Simulation summary

Formula	Space group	Case	Theory	Remark	Result	experiment
Ta2Nb5N7	P-6m2	C substituting for N (site 3 of 4), 14.3% C	HSE06 hybrid DFT	-	theoretical HOMO-LUMO gap 0.000 eV	-
CuAg3Bi2O6 (copper silver bismuth oxide)	Pc	-	r2SCAN meta-GGA	-	polycrystalline shear modulus in the Voigt-Reuss-Hill approximation 23.39 GPa; E_Hill 64.95 GPa; highest Gamma-point phonon wavenumber of the calculated cell 595.2 cm^-1; ν_VRH 0.389; vL (polycrystal) 3.898 km/s; transverse wave speed cT in a polycrystalline solid 1.665 km/s	-
fergusonite lutetium orthoniobate	C2/c	(010) face, film thickness 10.8 Å	HSE06 hybrid DFT	-	average nearest-neighbor distance ⟨dNN⟩ 1.914 Å; distance between the top and bottom atomic planes of the slab 10.06 Å; shortest interatomic contact 1.829 Å	-
LiNbTe2	P63/mmc	V substituting for Nb, 1 in 8	DFT (PBEsol)	-	theoretical widest band gap in the vicinity of the Fermi level 0.488 eV; theoretical HOMO-LUMO gap 0.488 eV	-
intermetallic ScTaRuIr	F-43m	Mo_Ta defect, site fraction 1/8	r2SCAN meta-GGA	-	substitution energy 1.39 eV	-
chalcopyrite silver aluminum diselenide	-	-	DFT (PBEsol)	-	lattice parameter a 5.908 Å; c-axis length 11.04 Å; crystal density 5.049 g cm⁻³; average nearest-neighbor distance ⟨dNN⟩ 2.455 Å; avg. distance from Ag to its 4 NNs 2.611 Å	a = 5.968, c = 10.77 Å (chalcopyrite, 298 K), density = 5.07 g/cm³ (chalcopyrite, X-ray)
Au6AgIn3	P21/m	(100) surface, 8.2 Å film	HSE06 hybrid DFT	-	density of states N(E) averaged over approximately EF ± 0.2 eV 0.232 states/eV per atom	-
rubidium chloride	R3m	S_Cl defect (site 2 of 2), x_S = 7.14%	DFT (PBEsol)	-	net spin magnetisation per cell 1 μ_B	-
rock salt cadmium(II) oxide	-	(001) face, film thickness 16.5 Å	r2SCAN meta-GGA	-	γ_surf 0.76 J/m²	CdO (Fm-3m): mean surface energy = 0.5 J/m² (rough surface enthalpy from heat of dissolution of powder, heat of solution calorimetry)
intermetallic Sc4RuAg3	P4/mmm	(110) face, film thickness 9.2 Å	r2SCAN meta-GGA	-	average nearest-neighbor distance ⟨dNN⟩ 2.786 Å; distance between the top and bottom atomic planes of the slab 7.220 Å; shortest interatomic contact 2.603 Å	-
intermetallic PtAgCu2	P4/mmm	(110) face, film thickness 5.9 Å	rev-vdW-DF2	doubtful	density of states N(E) averaged over approximately EF ± 0.2 eV 0.403 states/eV per atom	-
MnAu3	-	(100) film, about 8 Å thick, with Cu for the outermost Au	DFT (PBEsol)	-	WF 4.03 eV	-